Cu₂CdGeTe₂S₂ (C2, no. 5) / DFT-HSE06 / hole Fermi surface complexity factor (HSE06): 1.0 / smallest eigenvalue of the HSE06 hole effective mass tensor: 0.26 mₑ / largest principal hole effective mass (HSE06): 1.19 mₑ / smallest HSE06 direct gap between the top two valence bands near the band edge: 0.07 eV / assured N_v*K* for holes (HSE06): 1.0 / assured DOS mass m_d* for holes from HSE06: 0.47 mₑ
BaYCuTe3 (Cmcm) / DFT-HSE06 / hole Fermi surface complexity factor (HSE06): 0.9 / smallest eigenvalue of the HSE06 hole effective mass tensor: 0.26 mₑ / largest principal hole effective mass (HSE06): 0.75 mₑ / smallest HSE06 direct gap between the top two valence bands near the band edge: 0.10 eV / assured N_v*K* for holes (HSE06): 0.9 / assured DOS mass m_d* for holes from HSE06: 0.36 mₑ